Simulation summary

compound	symmetry	theory	result
Li$_{2}$Cu$_{3}$	I4/mmm	r2SCAN+rVV10	calculated energy band gap 0.0 eV
In$_{4}$GeSb$_{2}$Te	I$\bar{4}$2m	r²SCAN	bulk modulus K 43 GPa